formula & symmetry & theory & density [g/cm³] & mean distance to the nearest neighbour [Å] & lattice constant a [Å] & lattice constant b [Å] & lattice constant c [Å] & mean distance from the Re site to its 8 nearest neighbours [Å] \\
\hline
V$_{4}$ReMo$_{3}$ & Fmmm, No. 69 & r2SCAN & 9.863 & 2.607 & 6.125 & 8.440 & 8.830 & 2.647 \\